First-principles data

crystal & space group & functional & computed E$_{g}$ (direct) [eV] \\
\hline
Pb$_{4}$SnSe$_{3}$Te$_{2}$ & R$\bar{3}$m, no. 166 & HSE & 0.705 \\